Relaxed structures from a DFT study of these cases:
- interstitial C in NbSi2 (P6222)
- a neutral Nb vacancy in NbSi2 (P6222)
- C trapped at a vacancy of Nb in NbSi2 (P6222)
- a neutral Si vacancy in NbSi2 (P6222)
- C trapped at a vacancy of Si in NbSi2 (P6222)
- C migration by the interstitial mechanism in NbSi2 (P6222)

They can include metastable forms, forms that only their symmetry keeps from distorting, and reference structures, such as a clean host or a free molecule. Many lattices were held, and may come from another functional. Learned potentials proposed many of the starting structures, and made any amorphous part.

A supercell (1 C, 54 Nb and 108 Si atoms), relaxed in r2SCAN:
163
Lattice="0 0 13.1813 14.4181 0 0 -7.209 12.4864 0" pbc="T T T"
Si 1.418 0.609 0.935
Si 5.79 11.876 0.932
Si 5.958 0.661 1.097
Si 10.711 0.676 1.103
Nb 3.609 2.08 1.099
Nb 8.401 2.081 1.099
Nb 13.198 2.061 1.09
Si 1.266 3.511 1.098
Si 6.065 3.504 1.098
Si 10.868 3.509 1.092
Si -1.268 4.807 1.095
Si 3.547 4.822 1.098
Si 8.342 4.823 1.098
Nb -3.604 6.243 1.103
Nb 1.209 6.246 1.096
Nb 6.001 6.24 1.096
Si -1.132 7.662 1.098
Si 3.663 7.664 1.098
Si 8.478 7.679 1.095
Si -3.658 8.977 1.092
Si 1.145 8.982 1.098
Si 5.944 8.975 1.098
Nb -5.988 10.425 1.09
Nb -1.191 10.404 1.099
Nb 3.601 10.406 1.098
Si -3.501 11.809 1.103
Si 1.253 11.824 1.097
C 7.206 12.483 2.198
Nb 7.21 -0.001 3.291
Nb 12.023 0.026 3.304
Si 4.798 1.304 3.299
Si 9.604 1.319 3.302
Si 2.409 2.851 3.296
Si 7.203 2.85 3.296
Si 11.979 2.872 3.291
Nb -0.002 4.165 3.296
Nb 4.806 4.169 3.298
Nb 9.607 4.17 3.295
Si -2.405 5.489 3.297
Si 2.403 5.482 3.296
Si 7.207 5.482 3.296
Si 0.003 7.004 3.296
Si 4.807 7.003 3.296
Si 9.615 6.996 3.297
Nb -2.397 8.315 3.295
Nb 2.405 8.316 3.298
Nb 7.212 8.32 3.296
Si -4.768 9.613 3.291
Si 0.008 9.635 3.296
Si 4.802 9.634 3.296
Si -2.394 11.166 3.302
Si 2.412 11.181 3.299
Nb -4.812 12.459 3.304
Si -0.18 1.533 3.46
Si 7.393 10.95 3.463
Si 3.678 0.65 5.488
Si 13.246 0.638 5.533
Si 8.468 0.659 5.493
Nb 1.218 2.068 5.498
Nb 6.003 2.079 5.491
Nb 10.806 2.081 5.493
Si -1.28 3.52 5.505
Si 3.548 3.505 5.493
Si 8.343 3.506 5.492
Si 1.267 4.813 5.492
Si 6.069 4.823 5.493
Si 10.868 4.822 5.494
Nb -1.202 6.24 5.494
Nb 3.605 6.243 5.49
Nb 8.412 6.245 5.494
Si -3.657 7.663 5.494
Si 1.141 7.663 5.493
Si 5.943 7.673 5.492
Si -1.132 8.979 5.492
Si 3.663 8.981 5.493
Si 8.49 8.965 5.505
Nb -3.596 10.404 5.493
Nb 1.207 10.407 5.491
Nb 5.992 10.417 5.498
Si -6.035 11.848 5.534
Si -1.257 11.826 5.493
Si 3.533 11.835 5.488
Si 1.14 0.663 7.706
Si 5.946 0.656 7.688
Si 10.747 0.658 7.691
Nb 3.602 2.078 7.685
Nb 8.41 2.083 7.687
Nb 13.214 2.081 7.686
Si 1.262 3.507 7.693
Si 6.069 3.505 7.689
Si 10.873 3.506 7.691
Si -1.263 4.824 7.697
Si 3.544 4.819 7.69
Si 8.348 4.82 7.69
Nb -3.604 6.243 7.689
Nb 1.202 6.24 7.689
Nb 6.008 6.245 7.689
Si -1.137 7.665 7.69
Si 3.667 7.666 7.69
Si 8.473 7.662 7.697
Si -3.663 8.979 7.691
Si 1.141 8.98 7.689
Si 5.949 8.978 7.693
Nb -6.004 10.404 7.686
Nb -1.2 10.403 7.687
Nb 3.608 10.408 7.685
Si -3.537 11.827 7.691
Si 1.264 11.83 7.688
Si 6.07 11.822 7.706
Nb 7.21 -0.001 9.886
Nb 12.014 0.001 9.889
Si 0.006 1.319 9.87
Si 4.81 1.318 9.879
Si 9.609 1.317 9.884
Si 2.408 2.846 9.883
Si 7.209 2.847 9.885
Si 12.013 2.85 9.884
Nb -0.001 4.158 9.89
Nb 4.805 4.16 9.887
Nb 9.611 4.161 9.888
Si -2.404 5.477 9.888
Si 2.403 5.478 9.886
Si 7.208 5.478 9.887
Si 0.002 7.008 9.887
Si 4.807 7.008 9.886
Si 9.614 7.008 9.888
Nb -2.4 8.324 9.888
Nb 2.406 8.325 9.887
Nb 7.211 8.328 9.89
Si -4.802 9.636 9.884
Si 0.002 9.638 9.885
Si 4.802 9.64 9.883
Si -2.399 11.168 9.884
Si 2.4 11.168 9.879
Si 7.205 11.167 9.87
Nb -4.804 12.484 9.889
Si 13.279 0.696 12.041
Si -6.069 11.79 12.043
Si 3.689 0.651 12.071
Si 8.467 0.663 12.081
Nb 1.183 2.088 12.078
Nb 6.006 2.079 12.082
Nb 10.809 2.087 12.082
Si -1.275 3.509 12.088
Si 3.536 3.503 12.083
Si 8.344 3.508 12.083
Si 1.263 4.824 12.082
Si 6.067 4.819 12.083
Si 10.872 4.824 12.082
Nb -1.2 6.238 12.084
Nb 3.605 6.243 12.086
Nb 8.41 6.248 12.084
Si -3.662 7.662 12.082
Si 1.143 7.667 12.083
Si 5.948 7.662 12.082
Si -1.134 8.977 12.083
Si 3.674 8.982 12.083
Si 8.485 8.976 12.088
Nb -3.599 10.398 12.082
Nb 1.204 10.407 12.082
Nb 6.027 10.397 12.076
Si -1.257 11.822 12.081
Si 3.52 11.835 12.07

A supercell (1 C, 54 Nb and 108 Si atoms), relaxed in r2SCAN:
163
Lattice="0 0 13.1813 14.4181 0 0 -7.209 12.4864 0" pbc="T T T"
Si 6.011 0.623 1
Nb 3.605 2.081 0.974
Si 1.198 3.539 1
Si 1.145 0.655 1.084
Si 10.757 0.659 1.097
Nb -1.201 2.082 1.09
Nb 8.41 2.08 1.09
Si 6.065 3.506 1.084
Si 10.87 3.503 1.097
Si -1.274 4.822 1.1
Si 3.555 4.809 1.08
Si 8.347 4.819 1.099
Nb 1.208 6.24 1.106
Nb 6.007 6.241 1.105
Nb 10.811 6.243 1.101
Si -1.138 7.665 1.102
Si 3.67 7.664 1.103
Si 8.466 7.664 1.104
Si -3.67 8.984 1.103
Si 1.138 8.983 1.102
Si 5.953 8.984 1.104
Nb -6.006 10.407 1.105
Nb -1.207 10.408 1.105
Nb 3.607 10.405 1.101
Si -3.554 11.839 1.08
Si 1.274 11.826 1.1
Si 6.072 11.829 1.099
Si 4.868 1.301 3.061
Si 2.341 2.859 3.061
Nb 7.188 0.009 3.294
Nb 12.023 0.006 3.301
Nb 2.433 0.095 3.317
Si -0.005 1.327 3.289
Si 9.607 1.315 3.292
Si 7.214 2.834 3.289
Si 12.02 2.846 3.291
Nb 4.776 4.066 3.317
Nb 0.021 4.153 3.294
Nb 9.604 4.155 3.301
Si -2.405 5.478 3.297
Si 2.41 5.46 3.3
Si 7.188 5.461 3.296
Si 0.002 7.006 3.298
Si 4.803 7.002 3.301
Si 9.609 7.009 3.297
Nb -2.404 8.322 3.297
Nb 2.405 8.326 3.297
Nb 7.209 8.324 3.307
Si -4.803 9.646 3.301
Si -0.001 9.642 3.298
Si 4.81 9.639 3.297
Si -2.41 11.188 3.3
Si 2.405 11.17 3.297
Si 7.23 11.187 3.295
C 3.605 2.081 4.391
Si 8.465 0.659 5.487
Si 13.303 0.668 5.492
Nb 1.296 2.06 5.473
Nb 5.913 2.103 5.473
Nb 10.814 2.081 5.482
Si -1.256 3.503 5.487
Si 8.325 3.494 5.493
Si 1.273 4.806 5.489
Si 6.062 4.83 5.498
Si 10.873 4.818 5.49
Nb -1.204 6.243 5.491
Nb 3.602 6.22 5.495
Nb 8.401 6.239 5.487
Si -3.666 7.664 5.491
Si 1.141 7.663 5.49
Si 5.944 7.661 5.496
Si -1.141 8.985 5.49
Si 3.666 8.985 5.491
Si 8.475 8.987 5.496
Nb -3.601 10.428 5.495
Nb 1.204 10.406 5.491
Nb 6.017 10.409 5.487
Si -6.062 11.819 5.498
Si -1.273 11.843 5.489
Si 3.545 11.83 5.49
Si 3.648 0.601 5.726
Si 3.56 3.561 5.726
Si 1.139 0.664 7.705
Si 5.942 0.673 7.708
Si 10.757 0.662 7.684
Nb -1.2 2.08 7.683
Nb 8.409 2.082 7.683
Si 1.267 3.489 7.708
Si 6.07 3.499 7.705
Si 10.871 3.499 7.684
Si -1.264 4.816 7.685
Si 8.347 4.819 7.689
Nb 1.202 6.237 7.682
Nb 6.007 6.243 7.697
Nb 10.812 6.24 7.686
Si -1.139 7.668 7.686
Si 3.67 7.676 7.688
Si 8.47 7.662 7.691
Si -3.67 8.972 7.688
Si 1.139 8.98 7.686
Si 5.949 8.987 7.691
Nb -6.006 10.405 7.697
Nb -1.201 10.411 7.682
Nb 3.606 10.408 7.686
Si 1.264 11.833 7.685
Si 6.072 11.83 7.689
Nb 3.605 2.081 7.813
Si 3.545 4.893 7.787
Si -3.545 11.755 7.787
Si -0.01 1.312 9.882
Si 4.82 1.297 9.914
Si 9.612 1.317 9.88
Si 7.22 2.85 9.882
Si 12.016 2.845 9.88
Si 2.389 2.865 9.914
Nb -0.006 4.168 9.887
Nb 4.818 4.167 9.905
Nb 9.614 4.163 9.884
Si -2.404 5.478 9.885
Si 2.385 5.496 9.903
Si 7.211 5.477 9.89
Si -0.001 7.011 9.883
Si 4.809 7.019 9.893
Si 9.612 7.006 9.887
Nb -2.401 8.32 9.887
Nb 2.401 8.328 9.887
Nb 7.209 8.324 9.89
Si -4.809 9.629 9.893
Si 0.001 9.637 9.883
Si 4.807 9.643 9.887
Si -2.385 11.152 9.903
Si 2.405 11.171 9.885
Si 7.208 11.171 9.889
Nb -4.818 12.481 9.904
Nb 0.006 12.481 9.887
Nb 4.804 12.485 9.884
Si 3.675 0.636 12.055
Si 8.483 0.656 12.076
Si 13.277 0.657 12.08
Nb 1.192 2.074 12.065
Nb 6.017 2.088 12.065
Nb 10.814 2.081 12.079
Si -1.274 3.506 12.076
Si 3.534 3.526 12.055
Si 8.35 3.505 12.08
Si 1.256 4.845 12.066
Si 6.078 4.828 12.088
Si 10.873 4.821 12.082
Nb -1.204 6.247 12.083
Nb 8.413 6.244 12.086
Nb 3.602 6.251 12.082
Si -3.667 7.664 12.084
Si 1.139 7.668 12.087
Si 5.947 7.664 12.089
Si -1.139 8.98 12.087
Si 3.667 8.984 12.084
Si 8.472 8.984 12.089
Nb -3.602 10.397 12.082
Nb 1.205 10.402 12.083
Nb 6.006 10.404 12.085
Si -6.078 11.82 12.087
Si -1.255 11.803 12.065
Si 3.546 11.827 12.082

A supercell (1 C, 54 Nb and 108 Si atoms), relaxed in r2SCAN:
163
Lattice="0 0 13.1813 14.4181 0 0 -7.209 12.4864 0" pbc="T T T"
Si 5.985 0.639 1.021
Nb 3.609 2.113 1.009
Si 1.152 0.661 1.088
Si 10.754 0.663 1.1
Nb -1.188 2.084 1.1
Nb 8.403 2.085 1.094
Si 1.247 3.522 1.059
Si 6.067 3.521 1.069
Si 10.876 3.5 1.099
Si -1.261 4.822 1.098
Si 3.539 4.837 1.075
Si 8.351 4.822 1.098
Nb 6.007 6.248 1.1
Nb 10.814 6.239 1.103
Nb 1.195 6.253 1.092
Si -1.142 7.666 1.103
Si 3.666 7.678 1.095
Si 8.474 7.664 1.103
Si -3.668 8.979 1.105
Si 1.136 8.986 1.098
Si 5.946 8.991 1.103
Nb -5.999 10.41 1.11
Nb -1.204 10.411 1.105
Nb 3.604 10.413 1.1
Si -3.54 11.845 1.09
Si 1.267 11.832 1.101
Si 6.075 11.832 1.101
Si 4.85 1.364 3.093
Si 2.468 2.904 3.205
Nb 2.428 0.023 3.314
Nb 7.169 0.012 3.291
Nb 12.021 0.007 3.305
Si 0.013 1.313 3.29
Si 9.598 1.317 3.292
Si 12.024 2.842 3.296
Si 7.182 2.866 3.289
Nb 0.022 4.153 3.289
Nb 4.815 4.233 3.264
Nb 9.609 4.151 3.302
Si -2.398 5.468 3.297
Si 2.405 5.516 3.293
Si 7.218 5.491 3.293
Si 0.001 7.007 3.294
Si 4.809 7.03 3.294
Si 9.611 7.001 3.299
Nb -2.406 8.319 3.301
Nb 2.403 8.336 3.296
Nb 7.209 8.329 3.299
Si -4.808 9.624 3.307
Si -0.003 9.637 3.298
Si 4.805 9.651 3.298
Si -2.415 11.155 3.294
Si 2.397 11.176 3.298
Si 7.217 11.169 3.298
C 3.569 1.555 4.485
Si 8.452 0.66 5.485
Si 13.303 0.664 5.495
Nb 1.299 2.056 5.458
Nb 5.877 2.08 5.457
Nb 10.81 2.076 5.482
Si -1.234 3.492 5.487
Si 3.578 3.535 5.541
Si 8.312 3.486 5.485
Si 1.282 4.817 5.476
Si 6.057 4.832 5.48
Si 10.877 4.809 5.492
Nb -1.196 6.233 5.491
Nb 8.412 6.23 5.496
Nb 3.602 6.265 5.489
Si -3.662 7.637 5.495
Si 1.14 7.664 5.487
Si 5.948 7.667 5.494
Si -1.14 8.971 5.497
Si 3.667 8.991 5.494
Si 8.468 8.968 5.503
Nb -3.602 10.371 5.516
Nb 1.194 10.409 5.492
Nb 6.016 10.409 5.495
Si -6.066 11.793 5.517
Si -1.258 11.803 5.492
Si 3.539 11.832 5.493
Si 3.633 0.404 5.856
Si 1.152 0.658 7.708
Si 5.925 0.658 7.696
Si 10.751 0.662 7.686
Nb -1.196 2.072 7.686
Nb 8.4 2.075 7.682
Si 1.276 3.484 7.694
Si 6.054 3.489 7.682
Si 10.873 3.491 7.684
Si -1.263 4.809 7.684
Si 3.541 4.848 7.712
Si 8.339 4.808 7.688
Nb 1.202 6.238 7.678
Nb 6.001 6.238 7.687
Nb 10.81 6.225 7.694
Si 8.464 7.646 7.696
Si -1.137 7.657 7.691
Si 3.665 7.673 7.69
Si -3.679 8.936 7.705
Si 1.141 8.978 7.686
Si 5.943 8.98 7.693
Nb -1.2 10.394 7.699
Nb 3.604 10.409 7.69
Nb 8.401 10.381 7.713
Si 1.262 11.831 7.687
Si 6.068 11.825 7.694
Nb 3.599 2.088 7.78
Si -3.549 11.655 7.863
Nb 12.012 0.002 9.887
Si -0.005 1.314 9.887
Si 4.809 1.295 9.9
Si 9.609 1.318 9.88
Si 7.208 2.849 9.875
Si 12.018 2.843 9.881
Si 2.391 2.859 9.904
Nb -0.001 4.162 9.883
Nb 4.81 4.168 9.886
Nb 9.612 4.158 9.881
Si -2.4 5.47 9.888
Si 2.397 5.484 9.886
Si 7.209 5.476 9.884
Si 0.003 7.001 9.882
Si 4.808 7.017 9.885
Si 9.611 6.998 9.891
Nb -2.399 8.309 9.895
Nb 2.403 8.326 9.886
Nb 7.211 8.326 9.891
Si -4.805 9.621 9.909
Si 0.006 9.627 9.888
Si 4.806 9.644 9.889
Si -2.366 11.141 9.94
Si 2.402 11.173 9.886
Si 7.206 11.175 9.894
Nb -4.817 12.477 9.914
Nb 0.001 12.482 9.886
Si 3.671 0.646 12.068
Si 8.478 0.662 12.076
Si 13.279 0.66 12.084
Nb 1.202 2.077 12.075
Nb 6.013 2.086 12.062
Nb 10.813 2.081 12.079
Si -1.266 3.503 12.08
Si 3.54 3.525 12.054
Si 8.348 3.506 12.078
Si 1.259 4.832 12.075
Si 6.07 4.836 12.075
Si 10.874 4.818 12.082
Nb -1.202 6.245 12.083
Nb 8.409 6.244 12.084
Nb 3.6 6.26 12.074
Si -3.669 7.662 12.09
Si 1.139 7.67 12.081
Si 5.944 7.671 12.084
Si -1.138 8.978 12.091
Si 3.664 8.992 12.083
Si 8.467 8.985 12.095
Nb -3.603 10.397 12.094
Nb 1.202 10.407 12.083
Nb 6.006 10.408 12.086
Si -6.074 11.821 12.096
Si -1.25 11.815 12.08
Si 3.543 11.831 12.083

A supercell (1 C, 54 Nb and 108 Si atoms), relaxed in r2SCAN:
163
Lattice="0 0 13.1813 14.4181 0 0 -7.209 12.4864 0" pbc="T T T"
Si 1.246 0.547 1.031
Si 5.977 0.639 1.08
Si 10.77 0.667 1.107
Nb 3.655 2.061 1.052
Nb 8.418 2.078 1.1
Si 1.292 3.485 1.117
Si 6.071 3.497 1.096
Si 10.875 3.498 1.104
Si 3.542 4.814 1.109
Si 8.344 4.813 1.095
Si -1.314 4.862 1.074
Nb 1.172 6.216 1.132
Nb 6.002 6.236 1.098
Nb 10.784 6.241 1.08
Si -1.156 7.68 1.088
Si 3.669 7.666 1.104
Si 8.464 7.653 1.088
Si -3.66 8.967 1.079
Si 1.145 8.984 1.102
Si 5.944 8.967 1.092
Nb -1.18 10.402 1.083
Nb 3.622 10.411 1.098
Nb 8.415 10.362 1.069
Si -3.504 11.807 1.069
Si 1.286 11.831 1.094
Si 6.1 11.812 1.105
Nb -1.112 2.115 1.19
C 0.694 2.669 2.92
Nb 12.04 0 3.296
Si 0.055 0.949 3.271
Si 4.843 1.253 3.269
Si 9.626 1.319 3.3
Si 2.598 2.62 3.298
Si 7.205 2.839 3.293
Si 11.989 2.896 3.318
Nb 4.789 4.159 3.292
Nb 9.6 4.162 3.296
Nb -0.125 4.446 3.334
Si -2.502 5.543 3.318
Si 2.427 5.544 3.312
Si 7.201 5.472 3.293
Si 4.803 7.007 3.299
Si 9.601 7.006 3.291
Si 0.001 7.144 3.313
Nb -2.406 8.344 3.298
Nb 2.412 8.34 3.299
Nb 7.207 8.295 3.293
Si -4.795 9.611 3.286
Si 4.804 9.632 3.302
Si 0.011 9.677 3.295
Si 7.223 11.001 3.286
Si -2.376 11.133 3.29
Si 2.416 11.172 3.297
Nb -4.76 12.359 3.286
Nb 0.018 12.482 3.292
Nb 1.157 2.115 5.387
Si 3.679 0.649 5.476
Si 8.473 0.664 5.492
Si 13.253 0.681 5.502
Nb 5.994 2.078 5.478
Nb 10.806 2.092 5.504
Si -1.288 3.537 5.511
Si 3.508 3.525 5.493
Si 8.337 3.504 5.492
Si 6.059 4.822 5.489
Si 10.845 4.832 5.511
Si 1.26 4.861 5.504
Nb 8.399 6.242 5.493
Nb -1.215 6.279 5.505
Nb 3.614 6.251 5.507
Si -3.675 7.667 5.494
Si 1.155 7.691 5.513
Si 5.947 7.672 5.498
Si -1.132 8.999 5.492
Si 3.667 8.989 5.503
Si 8.47 8.974 5.494
Nb -3.602 10.401 5.49
Nb 1.208 10.418 5.497
Nb 6.004 10.41 5.5
Si -6.074 11.824 5.482
Si -1.255 11.829 5.492
Si 3.545 11.838 5.496
Si 1.138 0.678 7.656
Si 5.943 0.663 7.682
Si 10.75 0.664 7.698
Nb -1.204 2.092 7.694
Nb 3.594 2.082 7.668
Nb 8.408 2.083 7.687
Si 1.251 3.493 7.67
Si 6.058 3.5 7.682
Si 10.873 3.509 7.699
Si -1.267 4.834 7.689
Si 3.535 4.824 7.697
Si 8.337 4.82 7.692
Nb 1.198 6.248 7.695
Nb 5.999 6.242 7.69
Nb 10.802 6.249 7.698
Si -1.139 7.677 7.694
Si 3.668 7.675 7.7
Si 8.468 7.669 7.689
Si -3.667 8.984 7.685
Si 1.143 8.994 7.696
Si 5.942 8.984 7.692
Nb -6.01 10.415 7.678
Nb -1.198 10.409 7.689
Nb 3.609 10.413 7.694
Si -3.543 11.83 7.676
Si 1.269 11.835 7.692
Si 6.072 11.841 7.691
Nb 7.212 0.007 9.881
Nb 12.022 0.008 9.895
Si 0.007 1.315 9.889
Si 4.804 1.319 9.871
Si 9.616 1.321 9.889
Si 2.396 2.843 9.882
Si 7.205 2.846 9.882
Si 12.017 2.852 9.892
Nb -0.003 4.16 9.881
Nb 4.801 4.159 9.883
Nb 9.607 4.164 9.888
Si -2.402 5.476 9.885
Si 2.397 5.474 9.89
Si 7.201 5.477 9.884
Si -0.001 7.016 9.887
Si 4.803 7.008 9.891
Si 9.606 7.01 9.884
Nb -2.405 8.327 9.882
Nb 2.402 8.328 9.893
Nb 7.205 8.323 9.884
Si -4.81 9.639 9.872
Si 0.003 9.644 9.886
Si 4.806 9.641 9.89
Si -2.401 11.177 9.875
Si 2.408 11.178 9.89
Si 7.205 11.173 9.876
Nb -4.809 12.484 9.87
Si 3.675 0.637 12.054
Si 8.481 0.659 12.08
Si 13.284 0.684 12.104
Nb 1.212 2.076 12.097
Nb 6.003 2.076 12.078
Nb 10.824 2.082 12.09
Si -1.252 3.496 12.096
Si 3.535 3.504 12.071
Si 8.346 3.496 12.081
Si 1.252 4.834 12.068
Si 6.064 4.819 12.08
Si 10.876 4.814 12.077
Nb -1.204 6.246 12.076
Nb 3.599 6.24 12.09
Nb 8.41 6.232 12.077
Si -3.664 7.66 12.071
Si 1.144 7.657 12.093
Si 5.944 7.66 12.08
Si -1.136 8.98 12.075
Si 3.668 8.979 12.088
Si 8.478 8.965 12.063
Nb -3.596 10.391 12.062
Nb 1.209 10.402 12.084
Nb 6.011 10.407 12.082
Si -6.059 11.799 12.056
Si -1.253 11.819 12.067
Si 3.553 11.833 12.088

A supercell (1 C, 54 Nb and 108 Si atoms), relaxed in r2SCAN:
163
Lattice="0 0 13.1813 14.4181 0 0 -7.209 12.4864 0" pbc="T T T"
C 1.202 2.081 0.736
Si 5.918 0.665 1.102
Si 10.752 0.65 1.103
Nb -1.1 2.077 1.115
Nb 3.504 2.085 1.115
Nb 8.411 2.081 1.106
Si 6.07 3.512 1.103
Si 10.903 3.497 1.102
Si -1.234 4.821 1.1
Si 3.594 4.842 1.086
Si 8.354 4.812 1.1
Nb -3.595 6.235 1.099
Nb 6.016 6.245 1.096
Nb 1.208 6.27 1.085
Si 8.477 7.648 1.101
Si -1.141 7.674 1.1
Si 3.669 7.676 1.096
Si -3.665 8.975 1.1
Si 1.135 9 1.101
Si 5.943 8.972 1.096
Nb -1.21 10.414 1.099
Nb 3.597 10.404 1.096
Nb 8.405 10.379 1.085
Si -3.571 11.828 1.1
Si 1.259 11.836 1.1
Si 6.019 11.806 1.086
Si 1.025 0.416 1.317
Si 1.378 3.746 1.316
Nb 7.199 0.007 3.292
Si 4.797 1.316 3.295
Si 9.617 1.314 3.295
Si 7.205 2.848 3.295
Si 12.025 2.846 3.295
Nb 4.814 4.177 3.306
Nb 9.623 4.155 3.292
Si -2.404 5.482 3.302
Si 2.409 5.527 3.308
Si 7.213 5.477 3.298
Si -0.001 7.021 3.301
Si 4.813 7.011 3.296
Si 9.617 7.004 3.297
Nb -2.403 8.324 3.298
Nb 2.402 8.329 3.295
Nb 7.211 8.32 3.295
Si -4.804 9.628 3.301
Si -0.004 9.645 3.297
Si 4.8 9.638 3.296
Si 7.203 11.122 3.308
Si -2.401 11.166 3.302
Si 2.399 11.171 3.298
Nb 4.799 12.471 3.306
Si -0.047 1.325 3.401
Si 2.451 2.838 3.401
Nb -0.013 4.193 3.367
Nb -4.793 12.456 3.367
Si 13.259 0.64 5.512
Si 3.679 0.654 5.515
Si 8.468 0.658 5.492
Nb 1.202 2.081 5.529
Nb 6.012 2.082 5.494
Nb 10.809 2.08 5.494
Si -1.276 3.508 5.515
Si 3.562 3.522 5.512
Si 8.353 3.504 5.492
Si 1.281 4.831 5.512
Si 6.08 4.822 5.495
Si 10.874 4.82 5.495
Nb -1.197 6.244 5.498
Nb 3.614 6.25 5.498
Nb 8.417 6.239 5.493
Si -3.666 7.665 5.495
Si 1.139 7.678 5.495
Si 5.952 7.665 5.494
Si -1.14 8.983 5.495
Si 3.661 8.984 5.494
Si 8.474 8.971 5.495
Nb -3.608 10.404 5.498
Nb 1.196 10.409 5.493
Nb 5.999 10.399 5.498
Si -6.086 11.818 5.512
Si -1.262 11.828 5.495
Si 3.533 11.826 5.495
Si 1.144 0.639 7.681
Si 5.949 0.659 7.691
Si 10.746 0.655 7.69
Nb 3.618 2.084 7.676
Nb 8.411 2.081 7.689
Nb 13.203 2.078 7.676
Si 1.259 3.524 7.681
Si 6.076 3.507 7.69
Si 10.872 3.503 7.691
Si -1.263 4.823 7.689
Si 3.551 4.832 7.695
Si 8.354 4.818 7.691
Nb -3.6 6.242 7.692
Nb 6.011 6.242 7.69
Nb 1.205 6.255 7.688
Si -1.141 7.669 7.692
Si 3.669 7.672 7.689
Si 8.477 7.661 7.69
Si -3.664 8.98 7.691
Si 1.135 8.988 7.69
Si 5.943 8.977 7.689
Nb -1.205 10.406 7.692
Nb 3.602 10.406 7.69
Nb 8.408 10.393 7.688
Si -3.542 11.825 7.689
Si 1.259 11.83 7.691
Si 6.062 11.816 7.695
Si -0.027 1.295 9.815
Si 2.431 2.867 9.815
Nb 2.401 0.014 9.871
Nb 7.204 0.002 9.891
Si 4.809 1.319 9.883
Si 9.613 1.313 9.889
Si 7.209 2.849 9.889
Si 12.013 2.844 9.883
Nb 0.002 4.148 9.871
Nb 4.815 4.178 9.884
Nb 9.618 4.16 9.891
Si -2.398 5.475 9.888
Si 2.406 5.499 9.879
Si 7.218 5.479 9.886
Si -0.003 7.011 9.883
Si 4.81 7.009 9.881
Si 9.615 7.007 9.887
Nb -2.403 8.324 9.889
Nb 2.403 8.326 9.883
Nb 7.21 8.322 9.883
Si -4.803 9.637 9.883
Si -0.002 9.642 9.887
Si 4.802 9.64 9.881
Si 7.207 11.149 9.879
Si -2.407 11.173 9.888
Si 2.394 11.169 9.886
Nb 4.798 12.47 9.884
Nb 1.202 2.081 11.912
Si 13.281 0.648 12.056
Si 3.671 0.651 12.067
Si 8.463 0.668 12.086
Nb 6.01 2.082 12.089
Nb 10.812 2.081 12.089
Si -1.268 3.511 12.067
Si 3.541 3.514 12.056
Si 8.359 3.495 12.086
Si 6.08 4.818 12.082
Si 10.88 4.819 12.084
Si 1.268 4.851 12.052
Nb 8.418 6.237 12.085
Nb -1.203 6.253 12.084
Nb 3.613 6.253 12.076
Si -3.661 7.662 12.085
Si 1.133 7.682 12.071
Si 5.948 7.665 12.08
Si -1.145 8.987 12.085
Si 3.665 8.983 12.08
Si 8.48 8.967 12.071
Nb -3.602 10.395 12.084
Nb 1.195 10.412 12.086
Nb 6 10.396 12.076
Si -6.074 11.798 12.052
Si -1.267 11.829 12.084
Si 3.533 11.83 12.082
